First-principles data

Task: estimate the r²SCAN result for Ca2MgNi4Ga3 (P-4m2) (on the lattice of Ca2MgNi4Al3).
Answer: DOS near E_F (about ±0.2 eV) 0.578 states/eV per atom

Q: What does TPSS give for TiVO4 (I-4m2) (on the lattice of TiNbO4)?
A: The net spin moment is 0.17 Bohr magnetons per atom.

Q: What does EAM (force field) give for Fe3Pt2PdNi6 (Pmm2) (remark: without LO-TO splitting)?
A: The highest Γ-point phonon frequency is 284 cm⁻¹.

Task: estimate the MACE-MPA-0 (machine-learned potential) result for Ca2LuCo7P3 (I-4m2).
Answer: K_0 133 GPa